Calculated properties

Calculations on Ti4Fe3Pd [P4/mmm] with TM yield a D(E) averaged from about 0.4 eV below to about 0.4 eV above EF of 0.799 states/eV per atom, a spin polarisation near the Fermi level of 25.33 % and a largest atomic spin magnetic moment of 1.073 Bohr magnetons.
Calculations on a Sb-on-Ge substitution (SbGe) in BaNiGe [Pnma, No. 62] (1 out of 8) with r²SCAN+SOC yield a D(E) averaged from about 0.4 eV below to about 0.4 eV above EF of 0.552 states/eV per atom.
Calculations on a Pt-on-Ti substitution (PtTi) in Ti2InN MAX phase (1 out of 16) with r²SCAN+rVV10 yield a D(E) averaged from about 0.4 eV below to about 0.4 eV above EF of 0.450 states/eV per atom.
With optB88-vdW, we obtain for a Cd-on-Sb substitution (CdSb) (5-fold site) in La2PtNi4Sb3 [C222, No. 21] (1 out of 9) a D(E) averaged from about 0.4 eV below to about 0.4 eV above EF of 0.721 states/eV per atom.
With r²SCAN, we obtain for a neutral Pd-on-La antisite (8-fold site) in La2PdGe2 [C2/m] (30-atom cell) a D(E) averaged from about 0.4 eV below to about 0.4 eV above EF of 0.495 states/eV per atom.
With r²SCAN+D3(BJ)-ATM+SOC, we obtain for an Au-on-Pd substitution (AuPd) (12-fold site) in Pd5InGe [P4/mmm, No. 123] (1 out of 20) a D(E) averaged from about 0.4 eV below to about 0.4 eV above EF of 0.277 states/eV per atom.
Calculations on a Cd-on-Mg substitution (CdMg) (14-fold site) in Mg4Rh2AuCu [R-3m, No. 166] (1 out of 16) with HSE12s yield a D(E) averaged from about 0.4 eV below to about 0.4 eV above EF of 0.320 states/eV per atom.
With r²SCAN+rVV10, we obtain for a Br-on-Te substitution (BrTe) (next to 3 Hf) in a sheet of Hf3SnSe6Te2 (1 out of 6) a D(E) averaged from about 0.4 eV below to about 0.4 eV above EF of 0.131 states/eV per atom.
With r²SCAN+rVV10, we obtain for an O-on-C substitution (OC) in TaMo4CN4 [P3m1, No. 156] (1 out of 4) a D(E) averaged from about 0.4 eV below to about 0.4 eV above EF of 0.425 states/eV per atom.
With r²SCAN, we obtain for an Ir-on-Co substitution (IrCo) (site 1 of 2) in barium cobaltite [R-3m, No. 166] (1 out of 6) (remark: doubtful: the run may have ended in a false, metastable or unconverged electronic or spin state) a D(E) averaged from about 0.4 eV below to about 0.4 eV above EF of 0.347 states/eV per atom, a spin polarisation near the Fermi level of -86.98 %, a total spin magnetic moment of the cell of 14 Bohr magnetons and a largest atomic spin magnetic moment of 2.916 Bohr magnetons.
With GGA-PBEsol, we obtain for a Pt-on-Pd substitution (PtPd) in PdAu3Ag5Sn3 [P3m1, No. 156] (1 out of 4) a D(E) averaged from about 0.4 eV below to about 0.4 eV above EF of 0.339 states/eV per atom.
With WC, we obtain for a sheet of TaW2SnS8 a D(E) averaged from about 0.4 eV below to about 0.4 eV above EF of 0.314 states/eV per atom.
Calculations on MgCuSb [Cmc21, No. 36] with r²SCAN+D4+SOC yield a D(E) averaged from about 0.4 eV below to about 0.4 eV above EF of 0.117 states/eV per atom.
Calculations on Ti5Ru6As [Immm, No. 71] with r²SCAN+D3(BJ) yield a D(E) averaged from about 0.4 eV below to about 0.4 eV above EF of 0.488 states/eV per atom.
With GGA-PBEsol, we obtain for SrCuSi2 [P21/m, No. 11] a D(E) averaged from about 0.4 eV below to about 0.4 eV above EF of 0.351 states/eV per atom.
With HSE06, we obtain for a neutral Y vacancy (VY) in MgY3N [Pm-3m, No. 221] (calculated in a cell of 40 atoms) a D(E) averaged from about 0.4 eV below to about 0.4 eV above EF of 0.638 states/eV per atom.
With r²SCAN+SOC, we obtain for a Cd-on-In substitution (CdIn) (8-fold site) in Y3In4 [R-3, No. 148] (1 out of 16) a D(E) averaged from about 0.4 eV below to about 0.4 eV above EF of 0.593 states/eV per atom.
With vdW-DF3-opt2, we obtain for Ga substituting for Sn (next to 3 In, 4 Ni and 2 Rh) in RhNi5In3Sn3 [Pmm2] (1 in 6) a D(E) averaged from about 0.4 eV below to about 0.4 eV above EF of 0.495 states/eV per atom.
With LDA, we obtain for Sc4Ru2NiGa [R-3m, No. 166] a D(E) averaged from about 0.4 eV below to about 0.4 eV above EF of 0.569 states/eV per atom.
With r²SCAN, we obtain for Sb substituting for Sn (site 2 of 2) in AgCu5Sn2 [Pmm2] (25% Sb) a D(E) averaged from about 0.4 eV below to about 0.4 eV above EF of 0.234 states/eV per atom.
With SCAN+rVV10, we obtain for Ta6NbCo6 [R-3m, No. 166] a D(E) averaged from about 0.4 eV below to about 0.4 eV above EF of 0.942 states/eV per atom.
With LDA, we obtain for Co3RhPt2Al8 [Cm, No. 8] a D(E) averaged from about 0.4 eV below to about 0.4 eV above EF of 0.384 states/eV per atom.
Calculations on a sheet of Ta4WSe10 with r²SCAN yield a D(E) averaged from about 0.4 eV below to about 0.4 eV above EF of 0.413 states/eV per atom.
Calculations on a Zn-on-Ga substitution (ZnGa) in Ba2Pt5Ga4 [Fmmm, No. 69] (1 out of 12) with r²SCAN+SOC yield a D(E) averaged from about 0.4 eV below to about 0.4 eV above EF of 0.363 states/eV per atom.
With r²SCAN+rVV10, we obtain for TaFeSi [Pnma, No. 62] a D(E) averaged from about 0.4 eV below to about 0.4 eV above EF of 0.638 states/eV per atom.
With MS1, we obtain for TiPd4Al3 [R-3m, No. 166] a D(E) averaged from about 0.4 eV below to about 0.4 eV above EF of 0.459 states/eV per atom.
With HSE06, we obtain for Zr2TaC2 [C2/c, No. 15] a D(E) averaged from about 0.4 eV below to about 0.4 eV above EF of 0.299 states/eV per atom.
Calculations on LaCoAl [Pbcm] with r²SCAN+rVV10 yield a D(E) averaged from about 0.4 eV below to about 0.4 eV above EF of 0.694 states/eV per atom.
Calculations on Ta2NbMoSe8 [P-6m2, No. 187] with BEEF-vdW yield a D(E) averaged from about 0.4 eV below to about 0.4 eV above EF of 0.546 states/eV per atom.
With HSE06, we obtain for a neutral Mg vacancy (VMg) in Mg3Pd2Ag3 [P-62m, No. 189] (calculated in a cell of 24 atoms) a D(E) averaged from about 0.4 eV below to about 0.4 eV above EF of 0.269 states/eV per atom.
Calculations on Sn substituting for Si (site 6 of 6) in Si2CGe [Pmm2] (1 in 24) with r²SCAN-L yield a D(E) averaged from about 0.4 eV below to about 0.4 eV above EF of 0.102 states/eV per atom.
With r²SCAN+SOC, we obtain for a Zn-on-Al substitution (ZnAl) (12-fold site) in ScMn4Al8 [C2/m, No. 12] (1 out of 16) a D(E) averaged from about 0.4 eV below to about 0.4 eV above EF of 0.605 states/eV per atom.